Calculated properties

barium metatitanate (space group No. 99), tetragonal perovskite structure, in tension along [001], other stresses relaxed | r²SCAN (remark: in r2SCAN the structure is unstable, or nearly so, even before it's strained) | ε_trans (⊥ load, ⊥ [100]) at ε_axial = +9.4%: -1.8 % | ε_trans (⊥ load, ⊥ [100]) at ε_axial = +10%: -1.9 % | ε_trans (⊥ load, ⊥ [100]) at ε_axial = +10.6%: -2.1 % | ε_trans (⊥ load, ⊥ [100]) at ε_axial = +11.2%: -2.2 % | ε_trans (⊥ load, ⊥ [100]) at ε_axial = +11.9%: -2.3 %
aluminium nitride (space group No. 186), WZ, [21̄1̄0] compression, other σ_ij = 0 | r²SCAN | transverse strain perpendicular to the loading direction and to [0001] at 0.8% compressive strain: 0.2 % | transverse strain perpendicular to the loading direction and to [0001] at 2% compressive strain: 0.6 % | transverse strain perpendicular to the loading direction and to [0001] at 4% compressive strain: 1.1 % | transverse strain perpendicular to the loading direction and to [0001] at 6% compressive strain: 1.6 % | transverse strain perpendicular to the loading direction and to [0001] at 8% compressive strain: 2.1 % | transverse strain perpendicular to the loading direction and to [0001] at 10% compressive strain: 2.6 %
gallium mononitride (space group No. 186), ordered alloy with Al substituting for 1 of 6 Ga atoms, hexagonal wurtzite, P31m-symmetric Ga₅AlN₆ cell with no net charge, stretched along [0001], free of lateral and shear stress | r²SCAN | transverse strain ε_[21̄1̄0] under an applied tensile strain of 13.6%: -1.3 % | transverse strain ε_[21̄1̄0] under an applied tensile strain of 15%: -1.2 % | transverse strain ε_[21̄1̄0] under an applied tensile strain of 17.5%: -0.8 %
platinum (space group No. 225), tensile axis ∥ [110], all other σ_ij = 0 | r²SCAN (remark: a lower, probably false magnetic state was set aside) | transverse strain ε_[001] under an applied tensile strain of 5%: -3.2 %